Simulation summary

Crystal  Space group  measured  Method  Bulk modulus B [GPa]
orthorhombic Ba3In4Mg4  Immm  -  DFT (r2SCAN)  31
cubic Co3CrSe4  P-43m  -  DFT (r2SCAN)  36
Mg4AgIn2  Cmmm  -  DFT (r2SCAN)  46
cubic Rb2PtCl6 (rubidium hexachloroplatinate)  Fm-3m  -  r²SCAN+rVV10  19
tetragonal AuLa8Rh5  I-4  -  DFT (r2SCAN)  59
orthorhombic NaRb2Sb2Sc  Ibam  -  r²SCAN+rVV10  22
cubic AgPtZn2  Fm-3m  -  DFT (r2SCAN)  150
rhombohedral AlLa2Rh3  R-3m  -  DFT (r2SCAN)  117
tetragonal As2La2O2PdZn  P-4m2  -  DFT (r2SCAN)  82
Y3MgIr2PdZn2  Amm2  -  DFT (r2SCAN)  105
monoclinic O6V2Zr  Cm  -  r²SCAN+U  165
GdAlO3 perovskite  Pnma  bulk modulus 203 GPa (perovskite, isotropic aggregate)  DFT (r2SCAN)  203
La2AgS4  P21/c  -  DFT (r2SCAN)  67
tetragonal Sn3Te  P4/mmm  -  r²SCAN+rVV10  52
monoclinic Li4O6OsSc  C2  -  DFT (r2SCAN)  101
CuAg2In4  C2/m  -  DFT (r2SCAN)  67
monoclinic CuLaSSe  P21/c  -  DFT (r2SCAN)  68
orthorhombic LaTe4Y3  Cmmm  -  r²SCAN+rVV10  66
rhombohedral Cu3InSc4  R-3m  -  DFT (r2SCAN)  89
tetragonal AuNbNiZn  P4mm  -  DFT (r2SCAN)  170
orthorhombic N4Ti3V  Cmmm  -  DFT (r2SCAN)  283
orthorhombic CuKS3Th  Cmcm  -  DFT (r2SCAN)  35
orthorhombic NbPV  Pnma  -  DFT (r2SCAN)  227
Cu2C5NH4SBr  Pc  -  DFT (r2SCAN)  26